Simulation summary

Q: What does PBEsol on HSE06 geometries give for N incorporated on the O sublattice in monoclinic Ga2O3 (charge 0, spin 1/2, on the O site with 3 Ga at a mean 1.87 Å, about Cs symmetry, nucleus: Ga with 4 O at 1.83 to 1.86 Å, 3.39 Å from the atom with the most spin, mean of 2 alike) (remark: the sign means little, as η is near 1)?
A: The quadrupole coupling eQVzz/h of ⁶⁹Ga is 14.2 MHz.

Q: What does RPBE ΔSCF on r2SCAN+rVV10 geometries give for a C atom (in C2H5; bonded to 3 H and C) of reacted RuCpEt(CO)2 (split into C7H5O2Ru (on Ru) and C2H5 (on Ru)) on (2×2)-O_hcp/Ru(0001) at θ_O = 0.25 (coverage 0.99 per nm²) (remark: not checked against measurements; other products may be lower)?
A: The core-level C 1s binding-energy shift (relative to C bonded to 3 H and C in gaseous RuCpEt(CO)2, after adding the adsorbate-free surface's work function) is -0.82 eV.

Task: estimate the transition-state theory on rev-vdW-DF2//r2SCAN+rVV10 result for the reaction EtSH → SEt* + H* (by S-H scission; EtSH = ethanethiol) on bare W(110) (1.13 nm² cell, gas at 10 Pa) (remark: this method missed its lab check on sticking probabilities; an upper limit; no saddle was found).
Answer: log10 of the reaction probability per collision (250 °C) 0.0

Q: What does r2SCAN+rVV10 give for TiO2(110) (rutile, initially clean) + 7.8 HBr(ads) per nm² (1.15 nm² cell) (remark: sensitive to the slab's thickness)?
A: The mean Bader charge (added H bonded to 1 O) is 0.62 e and the mean H-O bond length (added H bonded to 1 O) is 0.992 Å.

Q: What does RPBE//rev-vdW-DF2 give for SiHI3_ads → SiHI2_ads + I_ads on silicon-terminated TaSi2(10-12) (remark: the reactant is unbound in this method, so this means little)?
A: The activation barrier from the adsorbed reactant is 0.25 eV.

Q: What does r2SCAN molecular dynamics give for the recoil ejection of Cl from the surface of initially bare Si(100), with buckled dimers (p(2×2)), then modified (added HCl: 1.7 per nm²) (kick along the outward normal to the Cl atom, which has 1 Cl-Si bond to the surface and is outermost, 1.18 nm² cell at 0 K, one trajectory after a recoil of 5.04 eV)?
A: The kinetic energy of the Cl along the normal (at 10.16 fs) is 4.11 eV, the kinetic energy of the Cl along the normal (at 22.47 fs) is 2.78 eV, the kinetic energy of the Cl along the normal (at 35.67 fs) is 1.82 eV, the kinetic energy of the Cl along the normal (at 55.47 fs) is 1.02 eV and the kinetic energy of the Cl along the normal (at 77.47 fs) is 0.72 eV.

Q: What does DFT (r2SCAN) give for orthorhombic Y3Rh2Si3 (space group Cmcm) (r2SCAN structure, axes a < b < c)?
A: The mean Fermi velocity is 2.99 ×10⁵ m/s.

Task: estimate the RPBE//rev-vdW-DF2 result for Mo(PF3)6 adsorbed on the Mo(110) surface precovered with 4.6 × 10^14 N atoms/cm² (1.75 nm² cell) (remark: the same calculation in rev-vdW-DF2 missed its lab check on clean surfaces; the search may have missed a lower arrangement of the layer).
Answer: adsorption energy (negative if bound) 0.34 eV and change in adsorption energy from the clean surface (positive if weaker) -0.04 eV

Q: What does DFT (r2SCAN) give for cubic Al (space group Fm-3m) (in tension along [111], other stresses relaxed) (remark: past the first instability in r2SCAN)?
A: The strain energy (at 17.5% tensile strain) is 122.2 meV/atom, the strain energy (at 20% tensile strain) is 150.3 meV/atom, the strain energy (at 22.5% tensile strain) is 178.9 meV/atom, the strain energy (at 25% tensile strain) is 207.5 meV/atom, the strain energy (at 27.5% tensile strain) is 235.9 meV/atom and the strain energy (at 30% tensile strain) is 263.6 meV/atom.

Task: estimate the DFT-PBEsol result for vacancy-compensated Zn-doped Pca2₁ Hf0.5Zr0.5O2, Zn on 6.25% of cation sites and vacancies on 3.12% of O sites (stress-free, one quasi-random Hf15Zr15Zn2O62 cell) (remark: not checked against measurements).
Answer: Hill bulk modulus 201 GPa and Hill shear modulus 91 GPa

Task: estimate the TASK result for a Ge vacancy near the interface of pseudomorphic Si0.5Ge0.5 on Si(001) (3.5 Å into the Si0.5Ge0.5 from interface 1, at a site bonded to 2 Ge + 2 Si) (remark: one site in one model; the same calculation in HSE06 missed its lab check).
Answer: transition level above valence band of Si0.5Ge0.5 (-1/-2) 0.22 eV

Q: What does r2SCAN+rVV10 give for a Cl atom (bonded to Si; one of 3 alike) of gaseous trichloro(methyl)silane (SiMeCl3) (isolated molecule)?
A: The bond length Cl-Si is 2.04 Å.

Q: What does r2SCAN+rVV10 give for tricarbonyl(1,3-cyclohexadiene)ruthenium adsorbed on a full inhibitor layer of bis(dimethylamino)dimethylsilane (bound by SiMe2(NMe2)2 + H* → SiC4H12N* + C2H7N; 2.1 per nm²) on a-SiO2 (4.1 OH/nm²) (1.45 nm² cell) (remark: one patch of a glass that a learned potential made; the slab has a lower form)?
A: The shortest distance from the molecule's O to an inhibitor's H is 2.49 Å, the height of the precursor's Ru above the undisturbed layer's top heavy atom is 1.3 Å and the net Bader charge of the adsorbed molecule is -0.02 e.

Q: What does PBEsol (partly with r2SCAN force constants) + T-matrix and Boltzmann transport give for Be on Al's site in α-Al2O3 (space group R-3c) (charge -1, Be relaxed off the site, no free-carrier scattering, 1e20 defects/cm³) (remark: the same calculation in r2SCAN missed its lab check on dopants that give free carriers; the defect's scattering is probably a little low)?
A: The mean phonon-defect scattering rate (2 THz) is 0.29 ns⁻¹, the mean phonon-defect scattering rate (3 THz) is 1.6 ns⁻¹, the mean phonon-defect scattering rate (4 THz) is 6.3 ns⁻¹, the mean phonon-defect scattering rate (6 THz) is 88 ns⁻¹, the mean phonon-defect scattering rate (8 THz) is 67 ns⁻¹ and the mean phonon-defect scattering rate (12 THz) is 86 ns⁻¹.

Task: estimate the CCSD(T)//ωB97X-D3(BJ) result for the gas-phase dissociation AsH(vinyl) → As(vinyl) + H (remark: not checked against measurements).
Answer: bond dissociation energy at 0 K 2.89 eV

Q: What does B2GP-PLYP-D3(BJ)//ωB97X-D3(BJ) give for the gas-phase DEA reaction RuCl2(CO)2 + e⁻ → RuCl(CO)2 + Cl⁻ (remark: not checked against measurements)?
A: The thermochemical threshold energy at 0 K is -0.70 eV.